formula	space group	system	method	remark	result
Sn6AuAg2Ni3Pd3	No. 146	biaxially strained by -1% in the (10-10) plane	PBEsol	-	density of states within about 0.4 eV of the Fermi energy 0.356 states/eV per atom; E_strain 2.054 meV per atom; average of the two in-plane principal stresses (tension taken as positive) -2.004 GPa
Nb2S5	No. 12	-	LDA	-	density of states within about 0.4 eV of the Fermi energy 0.342 states/eV per atom
Zn5Sc6Si	No. 65	-	PBEsol	doubtful: the average over energy may be far from the value at the Fermi level itself, and can even change the other way	density of states within about 0.4 eV of the Fermi energy 0.726 states/eV per atom
cadmium tin diarsenide (CdSnAs2)	No. 40	biaxially strained by +1.5% in the (001) plane	PBEsol	-	density of states within about 0.4 eV of the Fermi energy 0.145 states/eV per atom; E_strain 2.122 meV per atom; average of the two in-plane principal stresses (tension taken as positive) 0.824 GPa
Hf2STe3	No. 12	biaxially strained by +1% in the (100) plane	rev-vdW-DF2	-	density of states within about 0.4 eV of the Fermi energy 0.239 states/eV per atom; E_strain 1.469 meV per atom; average of the two in-plane principal stresses (tension taken as positive) 0.853 GPa
Ti3IrCo2	P-3m1	+2% uniaxial strain along [1-100]	r2SCAN	-	density of states within about 0.4 eV of the Fermi energy 0.577 states/eV per atom; spin polarisation near the Fermi level 58.59 %; largest atomic spin magnetic moment 1.536 Bohr magnetons
Sc8AsPBi6	No. 71	-	r2SCAN	-	density of states within about 0.4 eV of the Fermi energy 0.213 states/eV per atom
Sn3Pd8	No. 12	+3% axial strain in the [100] direction	PBEsol	doubtful: the average over energy may be far from the value at the Fermi level itself, and can even change the other way	density of states within about 0.4 eV of the Fermi energy 0.460 states/eV per atom